Simulation summary

Crystal & Space group & Case & Theory & Remark & Result \\
\hline
GaPd2Sr & C2/m, #12 & Li_Ga center (site 2 of 2), 1/9 substitution & HSE & - & electronic DOS in a window of about ±0.4 eV centered on the Fermi energy 0.329 states/eV per atom \\
In7Ni3 & Im-3m, #229 & - & vdW-DF2 & - & electronic DOS in a window of about ±0.4 eV centered on the Fermi energy 0.299 states/eV per atom \\
Sn4La10O3 & I4/mmm, #139 & La_i (q = 0) center, simulation box of 34 atoms & TM & - & electronic DOS in a window of about ±0.4 eV centered on the Fermi energy 0.847 states/eV per atom \\
Hf2Te3 & R-3, #148 & Se_Te center, 1/18 substitution & HSEsol & - & electronic DOS in a window of about ±0.4 eV centered on the Fermi energy 0.363 states/eV per atom \\
MnScLi2Se4 & P2/m, #10 & S_Se center (next to 3 Li, 2 Mn and 1 Sc), 1/16 substitution & HSE & - & electronic DOS in a window of about ±0.4 eV centered on the Fermi energy 0.161 states/eV per atom; spin polarisation in the vicinity of the Fermi level 96.27 %; total magnetization of the cell 16 μB; maximum atom-resolved spin moment 4.216 μB \\
Sn6CuNi & R-3, #148 & Pd_Ni center, 1/4 substitution & BLYP & - & electronic DOS in a window of about ±0.4 eV centered on the Fermi energy 0.455 states/eV per atom \\
SnAuSb & F-43m, #216 & Ge_Sb center, 1/8 substitution & HSE12s & - & electronic DOS in a window of about ±0.4 eV centered on the Fermi energy 0.353 states/eV per atom \\
WYO4 & C2/c, #15 & V_O (q = 0) center (3-fold site), simulation box of 24 atoms & HISS & doubtful: the average over energy may be far from the value at the Fermi level itself, and can even change the other way & electronic DOS in a window of about ±0.4 eV centered on the Fermi energy 0.076 states/eV per atom \\
fluorite-type Sn2Pt & Fm-3m, #225 & Pb_Pt center, 1/8 substitution & r²SCAN & doubtful & electronic DOS in a window of about ±0.4 eV centered on the Fermi energy 0.474 states/eV per atom \\
V2Ta4C3 & P3m1, #156 & Mn_Ta center (site 3 of 4), 1/16 substitution & r²SCAN & - & electronic DOS in a window of about ±0.4 eV centered on the Fermi energy 0.385 states/eV per atom; spin polarisation in the vicinity of the Fermi level 6.99 %; maximum atom-resolved spin moment 2.800 μB \\
MgYRh & Pnma & Ag substituting for Mg, 1 in 8 & r²SCAN & - & electronic DOS in a window of about ±0.4 eV centered on the Fermi energy 0.466 states/eV per atom \\
Sr2AuSb & P4/mmm & neutral Sr vacancy, 32-atom cell & r2SCAN+SOC & - & electronic DOS in a window of about ±0.4 eV centered on the Fermi energy 0.328 states/eV per atom \\